Computed values

With r2SCAN+rVV10 with HSE06 band edges, we obtain for WSeTe/WS₂ bilayer a conduction band offset Ec(WSeTe) − Ec(WS₂) of 0.591 eV.

With r2SCAN+rVV10, we obtain for P4/nmm LaOF(100) on Fm-3m ZrO2(110) a work of separation per unit area of 1.36 J/m^2, a shortest interatomic distance across the interface of 2.11 Å and a potential step due to the interface dipole of -1.28 eV.

With r2SCAN+rVV10, we obtain for a SrHfO₃(010)/Sr₃Sn₂O₇(100) junction a work of separation per unit area of 2.86 J/m^2, a shortest interatomic distance across the interface of 2.07 Å and a potential step due to the interface dipole of 1.53 eV.

With r2SCAN+rVV10 with HSE06 band edges, we obtain for NaBr(110) on InVO₄(001) a valence band offset Ev(NaBr) − Ev(InVO₄) of 0.868 eV and a conduction band offset Ec(NaBr) − Ec(InVO₄) of 1.56 eV.

With r2SCAN, we obtain for MgTa4N3 (space group P63/mmc) a crystallographic density Dx of 12.98 g/cm^3, a formation energy ΔEcp relative to the most competing phases of 147 meV per atom, a cohesive energy of 6.95 eV per atom and a density of states at the Fermi level of 0.49 per eV per atom.

With r2SCAN+rVV10, we obtain for 2L-LuPS₄ a normal stiffness per unit area of 38.4 GPa/nm, a shear stiffness Ks of 14.0 GPa/nm and a spacing between the closest atomic planes of the two layers of 1.72 Å.

Calculations on a VH₂(111)/AlN(0001)A junction, lattice match 3 with r2SCAN+rVV10 yield a shortest interatomic distance across the interface of 1.74 Å and a potential step due to the interface dipole of 1.98 eV.

Calculations on Re₂TaTi (space group Fm-3m) with r2SCAN yield a magnetic moment per atom of 0.00 μB/atom.

With r2SCAN+rVV10 with HSE06 band edges, we obtain for PbF₂(110) on ZnTe(110) a valence band offset Ev(PbF₂) − Ev(ZnTe) of -3.08 eV and a conduction band offset Ec(PbF₂) − Ec(ZnTe) of 0.318 eV.

Calculations on a film of Nb₄AlC₃(0001) on AlN(11-20), lattice match 3 with r2SCAN+rVV10 with HSE06 band edges (remark: this method failed a lab check: a barrier's change between two metals on one substrate) yield a Schottky barrier Φn of 2.32 eV and a Schottky barrier Φp of 3.33 eV.

With r2SCAN, we obtain for Ir on amorphous HfSiO4 (remark: a learned potential made the glass; this method failed a lab check: effective work function on HfO₂) an effective work function (EWF) of 5.17 eV.

With HSE06 + SOC, we obtain for In0.5Ga0.5As/AlAs0.6875Sb0.3125 on AlAs(001) a conduction band offset Ec(AlAs₀.₆₈₇₅Sb₀.₃₁₂₅) − Ec(In₀.₅Ga₀.₅As) of 0.432 eV, a valence band offset Ev(In₀.₅Ga₀.₅As) − Ev(AlAs₀.₆₈₇₅Sb₀.₃₁₂₅) of 0.124 eV, a calculated energy gap of In₀.₅Ga₀.₅As of 0.767 eV and a calculated energy gap of AlAs₀.₆₈₇₅Sb₀.₃₁₂₅ of 1.32 eV.

Calculations on a Sb/InGaAs₂(110) stack with r2SCAN with HSE06 band edges (remark: this method failed a lab check: a barrier's change between two contacts on one III–V crystal; this method failed a lab check: a barrier's change between two nitrides or other such compounds on Si or Ge) yield a Schottky barrier Φn of 0.0714 eV and a Schottky barrier Φp of 0.448 eV.

Calculations on a Cr₂O₃(01-12)/rhombohedral Al₂O₃(01-12) junction, lattice match 2 with r2SCAN+rVV10 yield a work of separation per unit area of 4.13 J/m^2, a shortest interatomic distance across the interface of 1.86 Å and a potential step due to the interface dipole of -0.223 eV.

With r2SCAN, we obtain for HfNF (space group R-3m) a crystallographic density Dx of 10.23 g/cm^3, a formation energy ΔEcp relative to the most competing phases of 50 meV per atom and a cohesive energy of 6.84 eV per atom.

With r2SCAN, we obtain for the (11-21) facet of Al₃Ir₂NiY₃ (space group P-62m) (no spin) an E_surf of 1.43 J/m^2.